formula & symmetry & theory & bulk modulus B [GPa] & measured \\
\hline
LaScSi & I4/mmm & r2SCAN & 65 & - \\
montroydite (mercuric oxide) & Pnma & r2SCAN+rVV10 & 52 & bulk modulus = 44 GPa \\
NaPt6Zn4In & P4/mmm & r2SCAN & 166 & - \\
Be2AlB & Cmcm & r2SCAN & 133 & - \\
cubic dysprosium dihydride & - & PBE & 84 & - \\
BaNiPdP2 & P4/nmm & r2SCAN & 75 & - \\
RbAlSi & C2/m & r2SCAN+rVV10 & 21 & - \\
HgHfF6 & R-3 & r2SCAN+rVV10 & 26 & - \\
ErOsSi & Pnma & PBE & 153 & - \\
Sc2CuSi2 & C2/m & r2SCAN & 115 & - \\
RbGaMo2O8 & P-3 & r2SCAN & 17 & - \\
La2Ir2In & P4/mbm & r2SCAN & 88 & - \\